bare anatase TiO2(101), ordered monolayer of the alcohol C12H26O (R-OH → RO* + H*, R = dodecyl, H* on a surface anion), 3.45 molecules per nm², 2 per cell; rev-vdW-DF2 (remark: protons moved, so the layer isn't quite the equation's product); number of tail bonds in the gauche conformation 0 per cell; avg. no. of bonds to substrate 1 per molecule; mean d(O_mol–Ti_surf) 2.24 Å
bare Cu(111), ordered monolayer of the phosphonic acid C11H23O3P (R-PO(OH)2 → RPO3H* + ½ H2, R = undec-10-enyl), 5.21 molecules per nm², 2 per cell; rev-vdW-DF2; number of tail bonds in the gauche conformation 0 per cell; avg. no. of bonds to substrate 2.5 per molecule; mean d(O_mol–Cu_surf) 2.08 Å
bare monoclinic HfO2(-111), ordered monolayer of the thiol C10H5F17S (R-SH → RS* + H*, R = 1H,1H,2H,2H-perfluorodecyl, H* on a surface anion), 3.44 molecules per nm², 3 per cell; rev-vdW-DF2 (remark: protons moved, so the layer isn't quite the equation's product); number of tail bonds in the gauche conformation 0 per cell; avg. no. of bonds to substrate 1.67 per molecule; mean d(S_mol–Hf_surf) 2.78 Å
unmodified WO3(001) in the monoclinic phase, ordered monolayer of the thiol C11H24S (R-SH → RS* + H*, R = undecyl, H* on a surface anion), coverage 1.84 molecules nm⁻², 1 per surface cell; rev-vdW-DF2 (remark: protons moved, so the layer isn't quite the equation's product); number of tail bonds in the gauche conformation 0 per cell; avg. no. of bonds to substrate 1 per molecule; molecule–substrate bond length d(S–W) 2.83 Å
bare Mo(110), ordered monolayer of the thiol C4H10S (R-SH → RS* + ½ H2, R = butyl), 4.77 molecules per nm², 1 per cell; rev-vdW-DF2; number of tail bonds in the gauche conformation 0 per cell; avg. no. of bonds to substrate 4 per molecule; mean d(S_mol–Mo_surf) 2.58 Å
bare Ru(0001) substrate, ordered monolayer of the thiol C12H23F3S (R-SH → RS* + ½ H2, R = 12,12,12-trifluorododecyl), coverage 3.97 molecules nm⁻², 1 per surface cell; rev-vdW-DF2; number of tail bonds in the gauche conformation 0 per cell; avg. no. of bonds to substrate 3 per molecule; mean d(S_mol–Ru_surf) 2.40 Å
bare Au(111) substrate, ordered monolayer of the phosphonic acid C10H6F17O3P (R-PO(OH)2 → RPO3H* + ½ H2, R = 1H,1H,2H,2H-perfluorodecyl), coverage 2.75 molecules nm⁻², 1 per surface cell; rev-vdW-DF2 (remark: without the herringbone reconstruction); number of tail bonds in the gauche conformation 0 per cell; avg. no. of bonds to substrate 2 per molecule; mean d(O_mol–Au_surf) 2.30 Å
bare Co(0001) substrate, ordered monolayer of the sulfonic acid C18H38O3S (R-SO3H → RSO3* + ½ H2, R = octadecyl), coverage 3.81 molecules nm⁻², 1 per surface cell; rev-vdW-DF2; number of tail bonds in the gauche conformation 0 per cell; avg. no. of bonds to substrate 2 per molecule; mean d(O_mol–Co_surf) 1.99 Å
Al2O3(0001) (α phase, clean surface), ordered monolayer of the carboxylic acid C5H10O2 (R-COOH → RCOO* + H*, R = butyl, H* on a surface anion), coverage 5.11 molecules nm⁻², 1 per surface cell; rev-vdW-DF2; number of tail bonds in the gauche conformation 0 per cell; avg. no. of bonds to substrate 1 per molecule; molecule–substrate bond length d(O–Al) 1.78 Å
bare W(110), ordered monolayer of the sulfonic acid C8H18O3S (R-SO3H → RSO3* + ½ H2, R = octyl), 3.54 molecules per nm², 1 per cell; rev-vdW-DF2; number of tail bonds in the gauche conformation 0 per cell; avg. no. of bonds to substrate 3 per molecule; mean d(O_mol–W_surf) 2.26 Å
clean TiN(100), ordered monolayer of the carboxylic acid C11H5F17O2 (R-COOH → RCOO* + ½ H2, R = 1H,1H,2H,2H-perfluorodecyl), coverage 2.8 molecules nm⁻², 1 per surface cell; rev-vdW-DF2; number of tail bonds in the gauche conformation 0 per cell; avg. no. of bonds to substrate 2 per molecule; mean d(O_mol–Ti_surf) 2.08 Å
bare Ag(111) substrate, ordered monolayer of the phosphonic acid C18H39O3P (R-PO(OH)2 → RPO3H* + ½ H2, R = octadecyl), coverage 3.97 molecules nm⁻², 2 per surface cell; rev-vdW-DF2; number of tail bonds in the gauche conformation 0 per cell; avg. no. of bonds to substrate 3 per molecule; mean d(O_mol–Ag_surf) 2.41 Å
bare Ta(110) substrate, ordered monolayer of the carboxylic acid C13H26O2 (R-COOH → RCOO* + ½ H2, R = dodecyl), coverage 4.35 molecules nm⁻², 1 per surface cell; rev-vdW-DF2 (remark: a carboxylate has bent over, and binds through its carbon too); number of tail bonds in the gauche conformation 0 per cell; avg. no. of bonds to substrate 8 per molecule; mean d(O_mol–Ta_surf) 2.20 Å; mean d(C_mol–Ta_surf) 2.50 Å
clean Cu2O(111), ordered monolayer of the phosphonic acid C18H39O3P (R-PO(OH)2 → RPO3H* + H*, R = octadecyl, H* on a surface anion), coverage 3.23 molecules nm⁻², 1 per surface cell; rev-vdW-DF2 (remark: a non-stoichiometric surface may be more stable; includes a rearrangement of the surface); number of tail bonds in the gauche conformation 0 per cell; avg. no. of bonds to substrate 1 per molecule; molecule–substrate bond length d(O–Cu) 1.85 Å
OH-terminated α-cristobalite SiO2(101) (single silanols, 4.9 nm⁻²), ordered monolayer of the silanetriol C12H25F3O3Si (O-H* + R-Si(OH)3 → O-Si(OH)2R* + H2O, R = 12,12,12-trifluorododecyl), coverage 2.45 molecules nm⁻², 1 per surface cell; rev-vdW-DF2 (remark: the silanes aren't cross-linked); number of tail bonds in the gauche conformation 0 per cell; avg. no. of bonds to substrate 1 per molecule; molecule–substrate bond length d(Si–O) 1.66 Å
unmodified ZrO2(-111) in the monoclinic phase, ordered monolayer of the carboxylic acid C13H26O2 (R-COOH → RCOO* + H*, R = dodecyl, H* on a surface anion), coverage 2.25 molecules nm⁻², 1 per surface cell; rev-vdW-DF2; number of tail bonds in the gauche conformation 0 per cell; avg. no. of bonds to substrate 2 per molecule; mean d(O_mol–Zr_surf) 2.25 Å